Calculated properties

[r2SCAN shifted to the HSE06 gap] CsTlBeF4 in P21/m, #11: refractive index (589 nm, nearly ⊥ ab plane) = 1.64, refractive index at 589 nm for light polarized at 3° to a = 1.66, nb(589 nm) = 1.68